Simulation summary

Within DFT-PBEsol, InGaNAs (Pmm2) is found to have a longest N–neighbour distance in the first coordination sphere of 2.224 angstrom.
Within DFT-PBEsol, Na₂S (No. 194) is found to have a crystal density of 2.163 g/cc, an average nearest-neighbor distance of 2.823 angstrom, a cell parameter a of 4.630 angstrom, a cell parameter along the c axis of 6.455 angstrom and a closest interatomic contact involving sodium of 2.673 angstrom. Experimentally, Na2S (Fm-3m) has a density of 1.856 g/cm³ (293 K).
TlInSeTe (No. 46) (biaxial ε∥ = +1%, (010) plane) was studied in PET-OMAD-S (machine-learned potential), where its volume equals 29.8 Å³/atom.
FeSb₂ (No. 58) (biaxial ε∥ = -1.5%, (010) plane) was studied in DFT-PBE (remark: doubtful), where its electronic DOS in a window of about ±0.2 eV centered on the Fermi energy equals 0.409 states/eV per atom.
CdMnO₃ (No. 140) was studied in DFT-PBEsol, where its largest atomic spin magnetic moment equals 2.536 Bohr magnetons.
Within DFT-r2SCAN, V2C (Fd-3m) is found to have an electronic DOS in a window of about ±0.4 eV centered on the Fermi energy of 0.910 states/eV per atom.
Pb₂SnTiO₆ (No. 44) was studied in DFT-PBEsol (remark: doubtful), where its electron effective mass m* equals 0.38 m0.
Rb₂AgPO₄ (No. 11) was studied in DFT-PBEsol, where its cell parameter a equals 5.753 angstrom, its unit-cell edge length b equals 5.800 angstrom, its cell parameter along the c axis equals 7.837 angstrom, its crystal density equals 4.749 g/cc, its average nearest-neighbor distance equals 1.966 angstrom and its conventional unit cell angle β equals 92.10 °.